DFT results

1. indium gallium zinc oxide (InGaZnO4), O knock-on, layered, Ga/Zn-ordered, axes b < a < c, PKA bonded to 1 Ga and 3 In, 182-atom supercell, 0 K, recoil ~3° off [100], 62° from the closest bond direction, impact parameter 0.9 Å to the In atom 3.9 Å ahead: r2SCAN molecular dynamics (remark: not checked against measurements; may depend on the k-points and the cell's size) total formation energy of the relaxed defects left by a recoil of 14.3 eV 6.22 eV
2. disilicon dinitride oxide (Si2N2O), Si knock-on, sinoite structure, c < b < a, PKA with 3 N and 1 O nearest neighbours, 200 atoms at 0 K, launch direction [-0.25 0.69 1] lying 46° from the nearest bond, closest pass 0.5 Å to the O atom 3.3 Å ahead: r2SCAN molecular dynamics (remark: not checked against measurements) total formation energy of the relaxed defects left by a recoil of 46.9 eV 8.22 eV, total formation energy of the relaxed defects left by a recoil of 51.4 eV 7.47 eV
3. tungsten(IV) selenide (WSe2), W knock-on, 2H polytype, bonded to 6 Se, 150-atom supercell at 0 K, r2SCAN+rVV10 lattice, recoil along [-1 0.52 0.48 0.11], 36° off a bond direction, passing 0.9 Å from the W atom 3.2 Å ahead: r2SCAN molecular dynamics (remark: not checked against measurements) total formation energy of the relaxed defects left by a recoil of 51.4 eV 6.86 eV
4. diantimony tritelluride (Sb2Te3), Te knock-on, tetradymite, 140-atom cell, T = 0 K, lattice relaxed with r2SCAN+rVV10, knock-on atom with 3 Sb neighbours, launched along [0.93 -1 0.07 0.06], 19° from pointing straight at a bonded neighbour, 1.0 Å miss distance from the Sb atom 2.8 Å ahead, one MD trajectory, recoil energy 18.8 eV: RPBE on r2SCAN geometries (remark: not checked against measurements) stored defect energy after relaxation 3.30 eV